[DFT (LDA)] ScInO3 in #160, neutral vacancy on the scandium sublattice, 35-atom supercell: cell spin magnetic moment = 3 Bohr magnetons, largest local spin magnetic moment μ_spin = 0.681 Bohr magnetons
[rVV10] MoO3-II, gallium-for-molybdenum substitution, 1 of 8 replaced: cell spin magnetic moment = 1 Bohr magnetons, largest local spin magnetic moment μ_spin = 0.352 Bohr magnetons
[DFT (LDA)] Sn2TiO4 in P42/mbc, As substituting for O (next to 1 Sn and 2 Ti), 1 in 16 (remark: doubtful): cell spin magnetic moment = 0.292 Bohr magnetons, largest local spin magnetic moment μ_spin = 0.119 Bohr magnetons
[TM] Sn2Mn3S2 in #166, neutral vacancy on the tin sublattice (6-fold site), 28-atom supercell: cell spin magnetic moment = 24 Bohr magnetons, largest local spin magnetic moment μ_spin = 2.173 Bohr magnetons